DFT results

Crystal, Symmetry, Theory, Energy relative to the I4mm structure [meV/atom]
CaPbTi₂O₆, Amm2, MACE-MPA-0 (machine-learned potential), -20.77
tin monophosphide, P6̄m2, PET-OMAD-S (machine-learned potential), 164.4